Calculated properties

| Crystal | Space group | System | Functional | Electron affinity [eV] |
|---|---|---|---|---|
| PtIn6Ga2O8 | Fm-3m | (111) surface, ending in 3 O over In3Ga, from the bulk band edges | r2SCAN meta-GGA | 4.50 |
| MoSeS (0001) surface | P-3m1 | S-terminated, with Mo beneath, from the bulk band edges | HSE06 hybrid DFT | 4.48 |
| VSiO3 (110) surface | C2/c | O-terminated, with V beneath, from the bulk band edges | HSE06 hybrid DFT | 1.40 |
| Gd4Zr3O12 | P1 | (21-3) surface, ending in 3 O over Gd4Zr3O9, from the bulk band edges | HSE06 hybrid DFT | 0.70 |
| Föppl-structure Li2O2 (10-12) surface | - | O-terminated, with Li beneath, from the bulk band edges | r2SCAN meta-GGA | 2.53 |
| TlBi2Cl7 (10-1) surface | P-1 | Cl-terminated, with Cl and 3 Cl beneath, from the bulk band edges | r2SCAN+rVV10 | 3.91 |
| AgInCr4Se8 (110) surface | F-43m | terminated by a half layer of Se, with Cr beneath, from the bulk band edges | r2SCAN meta-GGA | 4.95 |
| YbHCl (001) surface | P4/nmm | Cl-terminated, with Yb beneath, from the bulk band edges | HSE06 hybrid DFT | 2.33 |